Simulation summary

Compound & Space group & Functional & Result \\
\hline
Co$_4$SnSe$_8$ (cobalt tin selenide) & F-43m, #216 & DFT-r2SCAN & band center ε_4p − E$_{VBM}$ of occupied Se states -3.24 eV \\
SrCa3Si2 & Pmc21 & DFT-r2SCAN & C$_{44}$ 22.6 GPa; C$_{55}$ 32.4 GPa; C$_{66}$ 23.5 GPa \\
Au8Ga3 & Cmmm & DFT-r2SCAN & density of states at the Fermi level with spin-orbit coupling 0.32 per eV per atom \\
C$_{18}$H$_{26}$MgN$_8$O$_{10}$S$_2$ & P-1, #2 & r2SCAN+rVV10 & shortest O–H distance 0.97 Å; shortest C–H distance 1.08 Å; shortest C–O distance 1.25 Å; N–N nearest-neighbor distance 1.28 Å; shortest C–N distance 1.33 Å; C–C nearest-neighbor distance 1.39 Å \\
Hf2NiPt9 & P4/mmm & DFT-r2SCAN & average volume per atom 16 A^3/atom \\
intermetallic VPd$_2$Pt$_6$ & C2/m, #12 & DFT-r2SCAN & 3d-projected local density of states at the Fermi level per eV per vanadium atom 0.83; 4d-projected local density of states at the Fermi level per eV per palladium atom 0.69; 5d-projected local density of states at the Fermi level per eV per platinum atom 1.12 \\
TlAc(PO4)2 & R-3 & DFT-r2SCAN & average volume per atom 13 A^3/atom \\
Zr$_3$NbO (zirconium niobium oxide) & Pm-3m, #221 & DFT-r2SCAN & occupation n_4d per Zr atom 2.9; barycentre of the filled part of the Zr 4d band referenced to the Fermi energy -1.99 eV; occupation n_4d per Nb atom 4.3; barycentre of the filled part of the Nb 4d band referenced to the Fermi energy -1.53 eV; occupation n_2p per O atom 4.8; barycentre of the filled part of the O 2p band referenced to the Fermi energy -7.39 eV \\
KCa$_2$YBr$_8$ (potassium calcium yttrium bromide) & P2/m, #10 & r2SCAN+rVV10 & E above hull 46 meV atom⁻¹; cohesive energy 3.96 eV/atom; ρ$_{calc}$ 3.49 g cm⁻³ \\
intermetallic ScHfIrAu & P4mm, #99 & DFT-r2SCAN & 400–700 nm absorption cross section per volume of a sphere in water in the small-particle limit 23 μm²/μm³; 700–1350 nm absorption cross section per volume of a sphere in water in the small-particle limit 5.5 μm²/μm³ \\
Al$_2$Po$_3$ & Imm2, #44 & r2SCAN + spin-orbit coupling & VB spin splitting 60 meV; CB spin splitting 130 meV; CB spin-splitting coefficient α 2.6 eV Å \\
intermetallic Ag$_3$In$_3$Ga$_8$ & Immm, #71 & DFT-r2SCAN & perceptual lightness L* 92; CIELAB a* (+ red, − green) 0.00; color parameter b* 0.00; chroma in the CIE L*a*b* colour space 0.00 \\
Sr5Ti4MoO15 & Cmmm & r2SCAN+U & ΔE$_f$ -3.3 eV/atom \\
intermetallic Zr$_3$Fe$_7$Co$_2$ & R-3m, #166 & DFT-r2SCAN & electric field gradient V$_{zz}$ at Co -7.50 ×10²¹ V/m²; asymmetry parameter of the electric field gradient at Co 0.00; unsigned quadrupole coupling constant (QCC) of Co 76.2 MHz; highest pure quadrupole resonance frequency of cobalt 16.3 MHz \\
intermetallic BaPd & Cmcm, #63 & DFT-r2SCAN & bulk modulus B$_0$ 34 GPa \\
KBa2Ni2F9 & R3m & r2SCAN+U & Curie point T$_c$ 36 K; mean-field ordering temperature 102 K; Curie–Weiss temperature -108 K; magnon bandwidth 26 meV \\